Calculated properties

Calculations on a neutral Fe vacancy in FeIrAl2 (space group I4/mmm) (Fe-rich) with r²SCAN yield a formation energy of 0.28 eV. With r²SCAN, we obtain for a neutral Pt vacancy in Mg12Pt9Zn4 (space group F-43m) (Pt-rich) a formation energy of 0.38 eV. With r²SCAN, we obtain for a neutral N vacancy in NiMn3Mo2N6 (space group R-3m) (N-rich) a formation energy of 0.89 eV. Calculations on a neutral potassium vacancy (V_K) in KF·4H2O (space group P21/c) (in the potassium-rich limit) with r2SCAN+rVV10 yield a formation energy of 6.11 eV. Calculations on a neutral O vacancy in RbBa3Zr4O12 (space group Im-3m) (O-rich) with r²SCAN yield a formation energy of 0.22 eV. With r²SCAN, we obtain for a neutral oxygen vacancy (V_O) in Ba2NbO6Y (space group Fm-3m) (in the oxygen-rich limit) a formation energy of 6.77 eV. With r²SCAN, we obtain for a neutral selenium vacancy (V_Se) in GeNaSe5Sr5 (space group Cm) (in the selenium-rich limit) a formation energy of 4.22 eV. Calculations on a neutral tellurium vacancy (V_Te) in AcKTe2 (space group R-3m) (in the tellurium-rich limit) with r2SCAN+rVV10 yield a formation energy of 4.59 eV. With r²SCAN, we obtain for a neutral Zr vacancy in Zr2RhB5 (space group R-3m) (Zr-rich) a formation energy of 5.10 eV. With r²SCAN, we obtain for a neutral zirconium vacancy (V_Zr) in O8TeZr3 (space group P21/c) (in the zirconium-rich limit) a formation energy of 11.50 eV. Calculations on a neutral indium vacancy (V_In) in In4Pt2Zr5 (space group Pnma) (in the indium-rich limit) with r²SCAN yield a formation energy of 2.21 eV. With r²SCAN, we obtain for a neutral germanium vacancy (V_Ge) in CCr2Ge (space group Pmmn) (in the germanium-rich limit) a formation energy of 0.25 eV.